MgCu<sub>2</sub>GeTe<sub>4</sub> (No. 121)
functional: hybrid DFT (HSE06)
formation enthalpy: -0.40 eV/atom

ScAu<sub>2</sub>AgGa<sub>2</sub> (No. 164)
functional: DFT (PBEsol)
lowest ω<sub>opt</sub>(Γ) (< 0 if imaginary): 33.81 cm⁻¹

Ca<sub>2</sub>RuZn<sub>3</sub> (No. 166)
functional: TPSS
atomic volume: 18.5 Å³/atom

Ba<sub>4</sub>CaBi<sub>2</sub>O<sub>2</sub> (No. 123)
functional: HISS+SOC
incompressibility: 41 GPa

YAu<sub>2</sub>Ge<sub>2</sub> (No. 139), in the YPd<sub>2</sub>Ge<sub>2</sub> lattice
functional: hybrid DFT (HSE06)
D(E) averaged from about 0.2 eV below to about 0.2 eV above E<sub>F</sub>: 0.188 states/eV per atom

Mg5SSe4 (Immm)
functional: rVV10
computed E<sub>g</sub>^dir: 1.746 eV

RbLaSnBr<sub>6</sub> (No. 149), +2% (11-20) biaxial strain
functional: r²SCAN+SOC
computed E<sub>g</sub>^dir: 3.336 eV

GeO<sub>2</sub> (No. 15)
functional: DFT-LDA
remark: doubtful: it includes the strain energy of another functional's geometry
formation enthalpy: -1.84 eV/atom
expt.: GeO2 (phase not stated): formation enthalpy -580 kJ/mol (298 K)